Computed values

With GGA-PBE, we obtain for LiIr3CuZn in P-6 a computed band gap of 0.00 eV. Calculations on Ca2 F1 N1 in I4₁/amd, tetragonal with HSE yield a computed band gap of 2.85 eV. Calculations on sulvanite Cu₃NbS₄ in P4̄3m, cubic with HSE yield a computed band gap of 2.61 eV. With HSE, we obtain for AgI2 in P21/c a computed band gap of 1.57 eV.